Calculated properties

| Crystal | Space group | Case | Theory | Remark | Result |
|---|---|---|---|---|---|
| MgZn₃Se₄ | P4̄3m, #215 | neutral V_Se center, 32-atom cell | evGW@r2SCAN | - | calculated widest gap near the Fermi level 3.422 eV; calculated gap between filled and empty levels 3.422 eV |
| TiRuNiAl | F4̄3m, #216 | neutral Al_Ni center, 32-atom cell, from the pure elements | vdW-DF-cx | doubtful: it includes the strain energy of another functional's geometry | defect formation energy 0.73 eV |
| MgScGa | Pnma, #62 | (001) facet, 8.3 Å film | DFT (LDA) | - | work function 4.08 eV |
| ZrSe3 | P21/m | Pt substituting for Zr, 25% Pt | rVV10 | - | density of states within about 0.4 eV of the Fermi level 0.236 states/eV per atom |
| TiPdGe | P6₃mc, #186 | - | DFT-PBEsol | - | energy of formation -0.70 eV/atom |
| NiAlS₂ | I4̄2d, #122 | (110) facet, 7.3 Å film | DFT (LDA) | doubtful: it includes the strain energy of another functional's geometry | surface energy 0.71 J/m2 |
| Fe₃Co₄Ge₂ | P3̄m1, #164 | (0001) facet, 7.4 Å film | DFT-r2SCAN | - | surface energy 2.37 J/m2 |
| PbF₃ | Fm3̄m, #225 | (001) facet, 13.5 Å film | DFT (LDA) | doubtful: it includes the strain energy of another functional's geometry | surface energy 0.22 J/m2 |
| AuAl₇ | Fm3̄m, #225 | neutral V_Al center (next to 10 Al and 2 Au), 64-atom cell | DFT-r2SCAN | - | mean outward shift of the defect site's first shell of neighbours -0.051 Å; largest shift of a host atom 0.070 Å |
| GeSi6C6Sn | Cm | - | DFT-PBEsol | - | density of states within about 0.4 eV of the Fermi level 0.082 states/eV per atom |
| Ni2B | I4/mcm | In substituting for B, 1 in 8 | SevenNet-l3i5 (machine-learned potential) | - | substitution energy 3.38 eV |
| Al₂BP₂As | P3m1, #156 | - | DFT-r2SCAN | - | lattice constant a 3.713 Å; lattice constant c 9.230 Å |